Simulation summary

MgO, interstitial iron, +2 charge state with 4 unpaired e⁻ by DFT (r2SCAN) => shortest Fe–O distance around Fe (×2) 1.79 Å, Fe–O distance (3rd to 4th nearest O atoms) 2.12 Å, shortest Fe–Mg distance around Fe (×2) 2.18 Å
monoclinic HfO2 (P21/c), interstitial Fe, charge +3, 3 unpaired electrons by DFT (r2SCAN) => shortest Fe–O distance around Fe (×2) 1.81 Å, Fe–O stretching force constant for the 2 nearest O neighbors 13.8 eV/Å², Fe–O distance (3rd to 4th nearest O atoms) 1.86 Å, k_stretch(Fe–O) for the 3rd–4th nearest O 11.9 eV/Å², shortest Fe–Hf distance around Fe (×2) 2.56 Å, Fe–Hf stretching force constant for the 2 nearest Hf neighbors 8.6 eV/Å²
β-Ga2O3, iron substituting for gallium, octahedral Ga site, charge +2, 3 unpaired electrons by hybrid DFT (HSE06) => d(Fe–O) for the 5th–6th nearest O atoms 1.96 Å, Fe–O stretching force constant for the 5th to 6th nearest O atoms 3.2 eV/Å²
ZnInGaO4 (R3m), iron substituting for gallium, ordered structure, neutral charge state, 5 unpaired electrons by DFT (r2SCAN) => shortest Fe–O distance around Fe (×3) 1.93 Å, Fe–O stretching force constant for the 3 nearest O neighbors 7.6 eV/Å², distance between Fe and its 4th closest O neighbour 1.99 Å, Fe–O stretching force constant for the 4th nearest O atom 4.3 eV/Å², distance between Fe and its 5th closest O neighbour 2.01 Å, Fe–O stretching force constant for the 5th nearest O atom 4.0 eV/Å²
bixbyite In2O3 (Ia-3), Fe on In's site, S6-symmetric In site, charge +2, 3 unpaired electrons by hybrid DFT (HSE06) => shortest Fe–O distance around Fe (×6) 1.92 Å, Fe–O stretching force constant for the 6 nearest O neighbors 3.2 eV/Å²